crystal, system, functional, remark, harmonic wavenumber of the lowest mode in the band [cm^-1], upper end of the band's harmonic frequency range [cm^-1], ν̃_harm (E ⊥ surface) [cm^-1], harmonic vibrational frequency (E ∥ surface) [cm^-1]
amorphous SiO2 surface with 4.1 OH groups per nm², "band of the Si-O stretch of OH bonded to Si (the higher in wavenumber of 2 such; 2 modes per cell) at the reacting site after the step O-H* + SiMe3(NMe2) → O-SiMe2(NMe2)* + CH4, in-plane cell area of 1.5 nm²", r²SCAN+rVV10, "such values missed their lab check in r2SCAN+rVV10; one small patch, and a learned potential made the glass; noisy force constants; the product may have lower forms", 983, 1009, 1005, 983